ZrNbTe4 in C2/m | HSE06+D3(BJ) | calculated VBM–CBM gap: 0.00 eV